r2SCAN meta-GGA run on Cl substituting for Si at the coincidence interface of B20 CoSi(001) with Ta-terminated WC-type TaN(0001), 1.54 nm² of interface per solute atom, surface cell ratio 8:21, relative rotation 0°, residual TaN strain -0.5% / -1.5% (remark: this method missed its lab check; an idealized interface, with no sites tried inside the TaN; r2SCAN probably overstates its magnetism; the host has moments that may be an artifact; the interface was relaxed in a higher electronic state; the conductor would break within itself first) finished: ΔW_sep/A, solute on the TaN fracture surface = -0.42 J/m2